Calculated properties

Within HSE06+D3, AlN2H6I3 (space group C2/m) is found to have a ΔEf of -0.6 eV per atom.
Sn3Pt2PdHf3 (space group P3m1) was studied in HSE06, where its calculated Eg equals 1.0 eV.
Sn4Ni8ScTm3 (space group Pmm2) was studied in r2SCAN, where its fully quasi-harmonic mean linear thermal expansivity at T = 300 K computed with r2SCAN equals 12.8 ppm/K and its fraction of the positive contribution to thermal expansion canceled by modes with negative Grüneisen parameters at 300 K (r2SCAN) equals 0.0 %.
Within HSE06+D3, RbNaTe (space group Pnma) is found to have a ΔEf of -1.2 eV per atom.
Within at 0 K, r2SCAN, NbLiOF4 (space group C2) is found to have a maximum rij^S of 21.18 pm/V, a clamped (n³r)_max of 112.0 pm/V and a max. n³r^S/ε (ε parallel to the field) of 14.04 pm/V.
Within r2SCAN, SrGaAlO4 (space group P21) is found to have a ΔEf of -2.9 eV per atom.
AgLu2La (space group P4/mmm) was studied in r2SCAN, where its mass per unit volume equals 8.82 g/cm³, its atomization energy per atom equals 3.96 eV per atom and its DOS at the Fermi level equals 1.104 per eV per atom.
Lu2S (space group P-3m1) was studied in isotropic Eliashberg theory in PBEsol, where its superconducting critical temperature Tc from the isotropic Eliashberg equations equals 0.0 K.